Simulation summary

crystal & system & theory & remark & result \\
\hline
reaction Ru(C2H5)Cp(CO)2* → Ru(C2H5)(CO)2* + (Cp)* on Ru(0001) precovered with 5.0 O per nm² & slab cell with a surface area of 1.59 nm² & harmonic transition-state theory on RPBE//rev-vdW-DF2 & the barrier may be too high, as the path starts above the reactants' lowest state; DFT didn't follow the whole path; may be too fast, as any rise to the separated fragments isn't counted; the reactant is unbound in this method, so this means little & log10(k$_{1}$/s⁻¹), forward step, T = 200 °C 0.8; log10(k$_{1}$/s⁻¹), forward step, T = 300 °C 2.8; log10(k$_{1}$/s⁻¹), forward step, T = 400 °C 4.3 \\
amorphous ternary oxide containing gallium and zinc in a mole ratio of 1 to 2 & O atom (bonded to 1 Ga and 2 Zn; 3.95 Å from the defect) at interstitial H (charge +1; as a hydroxyl; nearest metals Zn at 2.2 Å, Ga at 2.5 Å, Zn at 2.5 Å, Zn at 2.9 Å and Ga at 3.0 Å) & LAK on r²SCAN geometries & such values missed their lab check; a learned potential made the glass & ¹⁷O quadrupole coupling C_Q (eQV_zz/h) 5.12 MHz \\
m-zirconia & complex of a Zr-site vacancy and a substitutional Ta impurity at the Zr site, charge-state-specific ground-state geometry & r2SCAN meta-GGA & not checked against measurements & lowest principal value of the defect elastic dipole, q = -3, Fermi energy at the valence-band maximum (expansion positive) -2.6 eV; P$_{2}$ (principal elastic dipole components ordered P$_{1}$ ≤ P$_{2}$ ≤ P$_{3}$, positive = expansive), q = -3, E$_{F}$ = E$_{VBM}$ -0.8 eV; maximum principal elastic dipole, charge -3, E$_{F}$ − E$_{VBM}$ = 0 (positive for expansion) 12.1 eV \\
amorphous In-Ga-Zn-O (In:Ga:Zn = 1:3:2) & O atom (bonded to 2 Ga and 1 Zn; 2.73 Å from the defect) at interstitial H (charge +1; as a hydroxyl; nearest metals Zn at 2.5 Å, Zn at 2.5 Å, In at 2.6 Å, In at 2.7 Å and In at 2.8 Å) & r2SCAN meta-GGA & such values missed their lab check; a learned potential made the glass & ¹⁷O quadrupole coupling C_Q (eQV_zz/h) 5.38 MHz; asymmetry parameter η of the electric field gradient tensor 0.41 \\